Calculated properties

| formula | system | method | remark | E_surf [J m-2] |
|---|---|---|---|---|
| monoclinic NaOH (010) | film thickness 6.7 Å | RPBE | doubtful | 0.42 |